Calculated properties

TlSbO3 [No. 163] by r2SCAN → heat of formation -1.39 eV per atom
Ba2AlPaO6 [Fm-3m] by r2SCAN → mean atomic volume 14.2 A^3/atom
thallium(I) orthovanadate [No. 121] by HSE06 → calculated minimum direct energy gap 2.70 eV
ThSb3N [No. 11] by r2SCAN+rVV10 → heat of formation -0.81 eV per atom